Calculated properties

Within RPBE, PdAg$_{2}$S in No. 63 (remark: on (110)) is found to have an EDL capacitance calculated with the RPBE functional of 11.3 μF/cm² and a RPBE potential of zero charge U$_{PZC}$ of -0.60 V.
NiGeSb in No. 14 was studied in RPBE (remark: on (100)), where its EDL capacitance calculated with the RPBE functional equals 15.6 μF/cm² and its RPBE potential of zero charge U$_{PZC}$ equals -0.21 V.
VNi$_{5}$Cu$_{2}$ in No. 139 was studied in RPBE (remark: on (001)), where its EDL capacitance calculated with the RPBE functional equals 16.8 μF/cm² and its RPBE potential of zero charge U$_{PZC}$ equals -0.39 V.
Pd$_{5}$Au$_{7}$ in No. 12 was studied in RPBE (remark: on (001)), where its EDL capacitance calculated with the RPBE functional equals 13.6 μF/cm² and its RPBE potential of zero charge U$_{PZC}$ equals 0.43 V.
ZnSnBiSb in No. 160 was studied in RPBE (remark: on (0001)), where its EDL capacitance calculated with the RPBE functional equals 14.1 μF/cm² and its RPBE potential of zero charge U$_{PZC}$ equals -0.72 V.
Within RPBE, Fe$_{5}$Co$_{3}$ in No. 229 (remark: on (110)) is found to have an EDL capacitance calculated with the RPBE functional of 23.1 μF/cm² and a RPBE potential of zero charge U$_{PZC}$ of -0.18 V.
Within RPBE, FeCo$_{4}$Al$_{3}$ in No. 123 (remark: on (110)) is found to have an EDL capacitance calculated with the RPBE functional of 17.4 μF/cm² and a RPBE potential of zero charge U$_{PZC}$ of -0.10 V.
Fe$_{3}$Co in No. 123 was studied in RPBE (remark: on (100)), where its EDL capacitance calculated with the RPBE functional equals 24.4 μF/cm² and its RPBE potential of zero charge U$_{PZC}$ equals -0.22 V.